## melt-quenched amorphous InGaZnO₄ (quench rate 3 K/ps), Zn atom (bonded to 4 O at 1.94 to 1.99 Å), no defects, quench #1
r2SCAN with semicore states results
remark: such values missed their lab check; a learned potential made the glass
quadrupole coupling C_Q of ⁶⁷Zn: -21.3 MHz